When a Zn atom (neighbours O at 1.95, 1.96 and 1.99 Å; H at 1.67 Å; nearest metal Zn at 2.79 Å; 1.67 Å from the defect) at interstitial H (charge -1; as H on metal; nearest metals Zn at 1.7 Å, Zn at 1.8 Å, Zn at 2.2 Å, Zn at 2.7 Å and Zn at 2.9 Å) in amorphous In-Ga-Zn oxide (In:Ga:Zn = 1:1:4) is calculated with LAK on r2SCAN geometries (remark: such values missed their lab check; a learned potential made the glass; usually not the lowest form at this charge), the C_Q (e²qQ/h) of ⁶⁷Zn is 16.9 MHz and the electric field gradient asymmetry parameter is 0.52.
We ran r²SCAN on a Zn atom (neighbours O at 1.91, 1.97, 2.07 and 2.08 Å; nearest metal Zn at 2.89 Å; 2.45 Å from the defect) at interstitial H (charge +1; as a hydroxyl; nearest metals Zn at 2.5 Å, Zn at 2.6 Å, Zn at 2.6 Å, Zn at 2.7 Å and Zn at 2.7 Å) in amorphous InZnO_x (In/Zn = 1/1) (remark: such values missed their lab check; a learned potential made the glass; the structure isn't a minimum in HSE06; includes a lasting rearrangement of the glass) and found that its C_Q (e²qQ/h) of ⁶⁷Zn is 20.2 MHz and its electric field gradient asymmetry parameter is 0.47.
We ran LAK on r2SCAN geometries on a Zn atom (bonded to 4 O; 2.50 Å from the defect) at an O vacancy holding one H (charge -1; as H on metal; the missing O was bonded to 1 In and 3 Zn; nearest metals Zn at 1.5 Å, Zn at 2.0 Å, Zn at 2.1 Å, In at 2.1 Å and In at 3.5 Å) in amorphous In-Zn oxide (In:Zn = 1:3) (remark: such values missed their lab check; a learned potential made the glass; it may ionize in a larger cell; metals trap two of the electrons, and in HSE06 such forms are almost never as stable as charge +1; the sign means little, as η is near 1) and found that its C_Q (e²qQ/h) of ⁶⁷Zn is 20.2 MHz.
We ran r2SCAN with semicore states on a Zn atom (bonded to 4 O at 1.91 to 2.08 Å) in amorphous In-Zn oxide (In:Zn = 2:1) (defect-free, quenched sample 2) (remark: such values missed their lab check; a learned potential made the glass; the sign means little, as η is near 1) and found that its C_Q (e²qQ/h) of ⁶⁷Zn is -16.8 MHz.
When a Zn atom (with a share of the trapped electrons; neighbours O at 1.95, 2.08 and 2.09 Å; nearest metal Zn at 2.49 Å; 1.3 Å from the defect) at an O vacancy (charge 0; the missing O was bonded to 1 Ga and 3 Zn; nearest metals Zn at 1.3 Å, Zn at 1.6 Å, Zn at 1.8 Å, Ga at 2.3 Å and Zn at 3.3 Å) in amorphous Ga-Zn oxide (Ga:Zn = 1:5) is calculated with r²SCAN (remark: such values missed their lab check; a learned potential made the glass), the C_Q (e²qQ/h) of ⁶⁷Zn is -21.8 MHz and the electric field gradient asymmetry parameter is 0.51.
When a Zn atom (bonded to 4 O; 2.58 Å from the defect) at interstitial H (charge +1; as a hydroxyl; nearest metals Zn at 2.5 Å, Ga at 2.6 Å, Zn at 2.6 Å, In at 2.6 Å and In at 2.8 Å) in amorphous InGaZnO4 of low density (4.75 g/cm³) is calculated with LAK on r2SCAN geometries (remark: such values missed their lab check; a learned potential made the glass; the sign means little, as η is near 1), the C_Q (e²qQ/h) of ⁶⁷Zn is 15.3 MHz.
When a Zn atom (bonded to 4 O; 1.99 Å from the defect) at an O vacancy (charge 0; the missing O was bonded to 1 In, 1 Ga and 2 Zn; nearest metals Ga at 1.7 Å, In at 1.9 Å, Zn at 2.0 Å, Zn at 2.6 Å and Ga at 2.8 Å) in amorphous multicomponent oxide with In, Ga and Zn cations in a mole ratio of 2:1:3 is calculated with r²SCAN (remark: such values missed their lab check; a learned potential made the glass; it may ionize in a larger cell), the C_Q (e²qQ/h) of ⁶⁷Zn is 29.0 MHz and the electric field gradient asymmetry parameter is 0.01.
We ran LAK on r2SCAN geometries on a Zn atom (bonded to 4 O; 3.59 Å from the defect) at an O vacancy (charge +2; the missing O was bonded to 3 Ga; nearest metals Ga at 2.3 Å, Ga at 2.3 Å, Ga at 2.6 Å, Ga at 2.8 Å and Ga at 3.5 Å) in amorphous GaZnO_x (Ga/Zn = 5/1) (remark: such values missed their lab check; a learned potential made the glass; the sign means little, as η is near 1) and found that its C_Q (e²qQ/h) of ⁶⁷Zn is 37.0 MHz.
When a Zn atom (bonded to 3 O; 3.53 Å from the defect) at interstitial H (charge -1; as H on metal; nearest metals Zn at 1.7 Å, Zn at 1.7 Å, Zn at 2.9 Å, Ga at 3.0 Å and Zn at 3.3 Å) in amorphous multicomponent oxide with In, Ga and Zn cations in a mole ratio of 1:3:6 is calculated with HSE06 on r2SCAN geometries (remark: such values missed their lab check; a learned potential made the glass; usually not the lowest form at this charge; includes a lasting rearrangement of the glass), the C_Q (e²qQ/h) of ⁶⁷Zn is 57.9 MHz.
We ran HSE06 on r2SCAN geometries on a Zn atom (bonded to 5 O at 1.92 to 2.35 Å) in amorphous In-Ga-Zn oxide (In:Ga:Zn = 3:1:1) (defect-free, quenched sample 2) (remark: such values missed their lab check; a learned potential made the glass) and found that its C_Q (e²qQ/h) of ⁶⁷Zn is -25.8 MHz.
When a Zn atom (neighbours O at 1.94, 1.99 and 2.14 Å; H at 1.58 Å; nearest metal Zn at 2.77 Å; 1.58 Å from the defect) at an O vacancy holding one H (charge -1; as H on metal; the missing O was bonded to 2 In and 2 Zn; nearest metals Zn at 1.8 Å, In at 2.0 Å, Zn at 2.3 Å, In at 2.7 Å and In at 3.7 Å) in amorphous multicomponent oxide with In, Ga and Zn cations in a mole ratio of 5:1:6 is calculated with r²SCAN (remark: such values missed their lab check; a learned potential made the glass; it may ionize in a larger cell; metals trap two of the electrons, and in HSE06 such forms are almost never as stable as charge +1), the C_Q (e²qQ/h) of ⁶⁷Zn is 24.1 MHz and the electric field gradient asymmetry parameter is 0.65.
When a Zn atom (bonded to 4 O; to 3 O without the defect; 2.54 Å from the defect) at interstitial H (charge -1; as a hydroxyl; nearest metals Zn at 2.3 Å, In at 2.5 Å, Zn at 2.5 Å, In at 2.6 Å and Ga at 2.7 Å) in amorphous multicomponent oxide with In, Ga and Zn cations in a mole ratio of 2:1:2 is calculated with HSE06 on r2SCAN geometries (remark: such values missed their lab check; a learned potential made the glass; it may ionize in a larger cell; metals trap two of the electrons, and in HSE06 such forms are almost never as stable as charge +1; includes a lasting rearrangement of the glass), the C_Q (e²qQ/h) of ⁶⁷Zn is 19.9 MHz.
When a Zn atom (bonded to 4 O; 3.71 Å from the defect) at an O vacancy holding one H (charge +1; as H on metal; the missing O was bonded to 1 Ga and 2 Zn; nearest metals Zn at 1.7 Å, Zn at 1.8 Å, Ga at 2.6 Å, Zn at 3.1 Å and Ga at 3.2 Å) in amorphous In-Ga-Zn oxide (In:Ga:Zn = 1:1:2) is calculated with r²SCAN (remark: such values missed their lab check; a learned potential made the glass), the C_Q (e²qQ/h) of ⁶⁷Zn is 28.6 MHz and the electric field gradient asymmetry parameter is 0.39.
We ran HSE06 on r2SCAN geometries on a Zn atom (bonded to 4 O at 1.92 to 2.02 Å) in amorphous GaZnO_x (Ga/Zn = 1/1) (melt-quench model no. 1, without defects) (remark: such values missed their lab check; a learned potential made the glass) and found that its C_Q (e²qQ/h) of ⁶⁷Zn is 11.2 MHz.
We ran HSE06 on r2SCAN geometries on a Zn atom (bonded to 4 O; 3.83 Å from the defect) at an O vacancy holding one H (charge +1; as H on metal; the missing O was bonded to 4 Zn; nearest metals Zn at 1.8 Å, Zn at 2.0 Å, Zn at 2.5 Å, Zn at 3.0 Å and Ga at 3.0 Å) in amorphous GaZnO_x (Ga/Zn = 1/2) (remark: such values missed their lab check; a learned potential made the glass) and found that its C_Q (e²qQ/h) of ⁶⁷Zn is -6.4 MHz.
We ran r2SCAN with semicore states on a Zn atom (bonded to 4 O at 1.94 to 2.01 Å) in amorphous Ga-Zn oxide (Ga:Zn = 2:1) (defect-free, quenched sample 2) (remark: such values missed their lab check; a learned potential made the glass) and found that its C_Q (e²qQ/h) of ⁶⁷Zn is 19.2 MHz.
We ran HSE06 on r2SCAN geometries on a Zn atom (bonded to 4 O; 3.61 Å from the defect) at interstitial H (charge -1; as H on metal; nearest metals Zn at 1.6 Å, Zn at 1.7 Å, Zn at 2.7 Å, Zn at 2.8 Å and In at 2.8 Å) in amorphous InZnO_x (In/Zn = 1/5) (remark: such values missed their lab check; a learned potential made the glass; usually not the lowest form at this charge) and found that its C_Q (e²qQ/h) of ⁶⁷Zn is 25.3 MHz.
We ran r²SCAN on a Zn atom (bonded to 3 O at 1.88 to 1.92 Å) in amorphous multicomponent oxide with In, Ga and Zn cations in a mole ratio of 1:3:2 (melt-quench model no. 3, without defects) (remark: such values missed their lab check; a learned potential made the glass) and found that its C_Q (e²qQ/h) of ⁶⁷Zn is 51.8 MHz and its electric field gradient asymmetry parameter is 0.25.
We ran r²SCAN on a Zn atom (bonded to 4 O at 1.92 to 2.14 Å) in amorphous In-Ga-Zn oxide (In:Ga:Zn = 2:1:1) (defect-free, quenched sample 4) (remark: such values missed their lab check; a learned potential made the glass) and found that its C_Q (e²qQ/h) of ⁶⁷Zn is 21.2 MHz and its electric field gradient asymmetry parameter is 0.65.
We ran HSE06 on r2SCAN geometries on a Zn atom (bonded to 4 O; 3.73 Å from the defect) at an O vacancy holding one H (charge -1; as H on metal; the missing O was bonded to 1 In, 1 Ga and 2 Zn; nearest metals Zn at 1.9 Å, Ga at 1.9 Å, Zn at 2.4 Å, In at 3.2 Å and Ga at 3.4 Å) in amorphous multicomponent oxide with In, Ga and Zn cations in a mole ratio of 3:1:2 (remark: such values missed their lab check; a learned potential made the glass; it may ionize in a larger cell; metals trap two of the electrons, and in HSE06 such forms are almost never as stable as charge +1) and found that its C_Q (e²qQ/h) of ⁶⁷Zn is 17.2 MHz.
When a Zn atom (bonded to 5 O at 1.94 to 2.44 Å) in amorphous In-Ga-Zn oxide (In:Ga:Zn = 1:2:1) (defect-free, quenched sample 1) is calculated with LAK on r2SCAN geometries (remark: such values missed their lab check; a learned potential made the glass), the C_Q (e²qQ/h) of ⁶⁷Zn is 20.2 MHz.